First-principles data

With PBE+SOC, we obtain for tetragonal Cu2 Ga1 In1 Se4 (I4̄) a calculated band-gap energy of 0.00 eV.
Calculations on SnZnO2 (Pm) with DFT-r2SCAN yield a calculated smallest direct gap of 1.334 eV.